Calculated properties

Formula, System, Functional, Length of the breaking C-H bond in the transition state [Å], "Absolute value of the transition-state imaginary frequency, frozen slab [cm⁻¹]", "q_ads(TS), net Bader charge [e]", ZPE correction to the forward barrier [eV]
"H abstraction from the hfac ligand, Ir(hfac)(CO)2* → Ir(CF3C(O)CC(CF3)O)(CO)2* + H*, on Si-covered Ir(211) (2.2 nm⁻²)", "1.82 nm² cell, hfac: hexafluoroacetylacetonate", rev-vdW-DF2, 1.50, 875, -1.24, -0.18